Simulation summary

Task: estimate the DFT (PBEsol) result for the (11-20) surface of Ta2CN in P-6m2 (7.4 Å film).
Answer: work function 4.42 eV

Task: estimate the r2SCAN meta-GGA result for the (100) surface of Ca2Ag in I4/mmm (9.2 Å film).
Answer: work function 3.12 eV

Task: estimate the DFT (PBEsol) result for the (11-20) surface of Hf2CSe in P63/mmc (6.8 Å film).
Answer: work function 3.83 eV

Task: estimate the DFT (PBEsol) result for the (001) surface of Ta5Sb4 in I4/m (3.5 Å film).
Answer: work function 4.22 eV

Task: estimate the DFT-LDA result for a freestanding sheet of ScGeSe<sub>3</sub> in Cmc2<sub>1</sub>, #36 (1 monolayer).
Answer: work function 5.84 eV

Task: estimate the HSE06 hybrid DFT result for a (010) surface slab of YPd<sub>6</sub>Zn<sub>5</sub> (~12 Å slab cut parallel to {110} of the tetragonal parent structure, with Li occupying the outermost Pd sites).
Answer: work function 3.76 eV

Task: estimate the HSE06 hybrid DFT result for the (110) surface plane of ordered Ta<sub>0.6</sub>Nb<sub>0.4</sub>W in P2/m, #10 (9.5 Å thick film).
Answer: work function 3.96 eV

Task: estimate the DFT (PBEsol) result for the (110) surface plane of V<sub>3</sub>Se<sub>4</sub> in C2/m, #12 (9.6 Å thick film) (remark: not the ground state).
Answer: work function 4.70 eV

Q: What does r²SCAN+SOC give for the (110) surface plane of VIr<sub>2</sub>Zn in P4/mmm, #123 (7.9 Å thick film)?
A: The work function is 5.00 eV.

Q: What does optB88-vdW give for the (001) surface plane of BaPt<sub>4</sub>In<sub>6</sub> in I-42m, #121 (5.0 Å thick film)?
A: The work function is 4.04 eV.

Q: What does MS-PBEl give for a sheet of Hf2TaS5Te in Cm (1 layer) (remark: doubtful)?
A: The work function is 4.76 eV.

Task: estimate the GAM result for the (100) surface plane of PtCu<sub>3</sub> in I4/mmm, #139 (3.7 Å thick film).
Answer: work function 4.68 eV

Measurements on Pt (Fm-3m) find a work function of 5.7 eV.
Q: What does BEEF-vdW give for the (311) surface of Pt in Fm-3m (7.1 Å film)?
A: The work function is 5.84 eV.

Task: estimate the HSE06 hybrid DFT result for the (101) surface plane of CuAl<sub>5</sub> in P4/mmm, #123 (8.2 Å thick film).
Answer: work function 3.86 eV

Task: estimate the DFT (PBEsol) result for V substituting for Sn in a sheet of TiSn2S6 (12.5% V).
Answer: work function 6.10 eV

Task: estimate the r²SCAN+SOC result for the (110) surface of Nb4VIr5 in P4/mmm (8.0 Å film).
Answer: work function 4.54 eV